Compound	Symmetry	Functional	Result
La4NaSe5	I4/m, No. 87	r2SCAN+rVV10	5d-projected electron count per La site in the occupied bands 2.1; 4f-projected electron count per La site in the occupied bands 0.2; EF-referenced center of mass of the occupied La 4f partial DOS -2.71 eV; 4p-projected electron count per Se site in the occupied bands 4.6; EF-referenced center of mass of the occupied Se 4p partial DOS -4.13 eV
Li2Si3O7	Pbcm	r2SCAN	3p-projected electron count per Si site in the occupied bands 0.9; silicon 3p band centre (filled states only, valence band top at zero) -4.52 eV; 2p-projected electron count per O site in the occupied bands 5.2; oxygen 2p band centre (filled states only, valence band top at zero) -2.57 eV
Br5CuPr4	C2/m, No. 12	r2SCAN+rVV10	5d-projected electron count per Pr site in the occupied bands 2.1; EF-referenced center of mass of the occupied Pr 5d partial DOS -2.31 eV; 3d-projected electron count per Cu site in the occupied bands 9.6; EF-referenced center of mass of the occupied Cu 3d partial DOS -3.45 eV; 4p-projected electron count per Br site in the occupied bands 5.3; EF-referenced center of mass of the occupied Br 4p partial DOS -5.21 eV
Eu2Ge	Pnma, No. 62	r2SCAN	4p-projected electron count per Ge site in the occupied bands 3.1; EF-referenced center of mass of the occupied Ge 4p partial DOS -1.54 eV
BaPtCu	P-6m2	r2SCAN	5p-projected electron count per Ba site in the occupied bands 6.0; EF-referenced center of mass of the occupied Ba 5p partial DOS -13.44 eV; 5d-projected electron count per Pt site in the occupied bands 9.4; EF-referenced center of mass of the occupied Pt 5d partial DOS -2.69 eV; 3d-projected electron count per Cu site in the occupied bands 9.8; EF-referenced center of mass of the occupied Cu 3d partial DOS -2.64 eV
Ba2F8Ga	P-1, No. 2	r2SCAN	2p-projected electron count per F site in the occupied bands 5.7; EF-referenced center of mass of the occupied F 2p partial DOS -1.50 eV
Fe3Ge5Y2	Ibam, No. 72	r2SCAN	4d-projected electron count per Y site in the occupied bands 2.2; EF-referenced center of mass of the occupied Y 4d partial DOS -2.95 eV; 3d-projected electron count per Fe site in the occupied bands 6.9; EF-referenced center of mass of the occupied Fe 3d partial DOS -2.27 eV; 4s-projected electron count per Ge site in the occupied bands 1.4; EF-referenced center of mass of the occupied Ge 4s partial DOS -9.14 eV
BaGaNbO5	C2/c, No. 15	r2SCAN	5p-projected electron count per Ba site in the occupied bands 5.9; barium 5p band centre (filled states only, valence band top at zero) -9.81 eV; 4s-projected electron count per Ga site in the occupied bands 0.5; gallium 4s band centre (filled states only, valence band top at zero) -5.40 eV; 4p-projected electron count per Ga site in the occupied bands 0.8; gallium 4p band centre (filled states only, valence band top at zero) -3.08 eV
MnMoPt2	P4/mmm, No. 123	r2SCAN	4d-projected electron count per Mo site in the occupied bands 5.2; EF-referenced center of mass of the occupied Mo 4d partial DOS -2.96 eV; 3d-projected electron count per Mn site in the occupied bands 5.5; EF-referenced center of mass of the occupied Mn 3d partial DOS -3.44 eV; 5d-projected electron count per Pt site in the occupied bands 8.9; EF-referenced center of mass of the occupied Pt 5d partial DOS -4.16 eV
Sc2FeRu5Si2	P4/mbm	r2SCAN	3p-projected electron count per Si site in the occupied bands 2.7; EF-referenced center of mass of the occupied Si 3p partial DOS -4.23 eV
Cs2NaSe4Ta	Fddd, No. 70	r2SCAN+rVV10	5p-projected electron count per Cs site in the occupied bands 6.0; cesium 5p band centre (filled states only, valence band top at zero) -7.73 eV; 5d-projected electron count per Ta site in the occupied bands 3.7; 4p-projected electron count per Se site in the occupied bands 4.8; selenium 4p band centre (filled states only, valence band top at zero) -1.34 eV
Cl8In6Pb	R-3, No. 148	r2SCAN+rVV10	6s-projected electron count per Pb site in the occupied bands 1.9; lead 6s band centre (filled states only, valence band top at zero) -6.59 eV; 6p-projected electron count per Pb site in the occupied bands 1.3; 5s-projected electron count per In site in the occupied bands 1.8; indium 5s band centre (filled states only, valence band top at zero) -2.22 eV; 5p-projected electron count per In site in the occupied bands 0.9
MgCu6Al2	C2/c	r2SCAN	3d-projected electron count per Cu site in the occupied bands 9.8; EF-referenced center of mass of the occupied Cu 3d partial DOS -3.63 eV; 3p-projected electron count per Al site in the occupied bands 2.8; EF-referenced center of mass of the occupied Al 3p partial DOS -4.19 eV
Al12InMg16	I-43m, No. 217	r2SCAN	5s-projected electron count per In site in the occupied bands 1.4; EF-referenced center of mass of the occupied In 5s partial DOS -4.50 eV; 5p-projected electron count per In site in the occupied bands 1.9; EF-referenced center of mass of the occupied In 5p partial DOS -4.62 eV; 3p-projected electron count per Al site in the occupied bands 3.0; EF-referenced center of mass of the occupied Al 3p partial DOS -3.27 eV
C21H14BrFO2S	P-1, No. 2	r2SCAN+rVV10	3p-projected electron count per S site in the occupied bands 2.7; sulfur 3p band centre (filled states only, valence band top at zero) -5.38 eV; 4p-projected electron count per Br site in the occupied bands 5.0; bromine 4p band centre (filled states only, valence band top at zero) -2.87 eV; 2p-projected electron count per F site in the occupied bands 5.3; fluorine 2p band centre (filled states only, valence band top at zero) -6.40 eV
Ag2Ga5Zn5	C2/m, No. 12	r2SCAN	4p-projected electron count per Ga site in the occupied bands 2.6; EF-referenced center of mass of the occupied Ga 4p partial DOS -3.99 eV
Co2IrNb	P4/mmm, No. 123	r2SCAN	4d-projected electron count per Nb site in the occupied bands 4.3; EF-referenced center of mass of the occupied Nb 4d partial DOS -3.42 eV; 3d-projected electron count per Co site in the occupied bands 7.8; EF-referenced center of mass of the occupied Co 3d partial DOS -1.97 eV; 5d-projected electron count per Ir site in the occupied bands 7.9; EF-referenced center of mass of the occupied Ir 5d partial DOS -3.55 eV
Cl6Na2Po	Pnnm, No. 58	r2SCAN+rVV10	6p-projected electron count per Po site in the occupied bands 2.4; 3p-projected electron count per Cl site in the occupied bands 5.5; chlorine 3p band centre (filled states only, valence band top at zero) -1.25 eV
Lu3O7Ru	Amm2, No. 38	r2SCAN	2p-projected electron count per O site in the occupied bands 4.9; oxygen 2p band centre (filled states only, valence band top at zero) -2.68 eV
MoPt2Rh4	P1, No. 1	r2SCAN	4d-projected electron count per Mo site in the occupied bands 5.0; EF-referenced center of mass of the occupied Mo 4d partial DOS -3.39 eV; 4d-projected electron count per Rh site in the occupied bands 8.2; EF-referenced center of mass of the occupied Rh 4d partial DOS -3.00 eV; 5d-projected electron count per Pt site in the occupied bands 8.8; EF-referenced center of mass of the occupied Pt 5d partial DOS -4.06 eV
AlCu2GaLa	I-4m2, No. 119	r2SCAN	4s-projected electron count per Ga site in the occupied bands 1.2; EF-referenced center of mass of the occupied Ga 4s partial DOS -6.36 eV; 4p-projected electron count per Ga site in the occupied bands 2.5; EF-referenced center of mass of the occupied Ga 4p partial DOS -2.84 eV; 3p-projected electron count per Al site in the occupied bands 2.3; EF-referenced center of mass of the occupied Al 3p partial DOS -2.96 eV
InMnPt2	I4/mmm, No. 139	r2SCAN	5d-projected electron count per Pt site in the occupied bands 9.1; EF-referenced center of mass of the occupied Pt 5d partial DOS -3.71 eV; 3d-projected electron count per Mn site in the occupied bands 5.5; EF-referenced center of mass of the occupied Mn 3d partial DOS -3.29 eV; 5s-projected electron count per In site in the occupied bands 1.2; EF-referenced center of mass of the occupied In 5s partial DOS -7.02 eV
Bi3Li3Mg5Pb	R3m, No. 160	r2SCAN+rVV10	6s-projected electron count per Pb site in the occupied bands 1.7; lead 6s band centre (filled states only, valence band top at zero) -9.07 eV; 6p-projected electron count per Pb site in the occupied bands 4.6; lead 6p band centre (filled states only, valence band top at zero) -2.09 eV; 6s-projected electron count per Bi site in the occupied bands 1.8; bismuth 6s band centre (filled states only, valence band top at zero) -11.07 eV
PTh	Fm-3m, No. 225	r2SCAN	6d-projected electron count per Th site in the occupied bands 2.7; 5f-projected electron count per Th site in the occupied bands 0.5; EF-referenced center of mass of the occupied Th 5f partial DOS -2.00 eV; 3p-projected electron count per P site in the occupied bands 3.6; EF-referenced center of mass of the occupied P 3p partial DOS -3.19 eV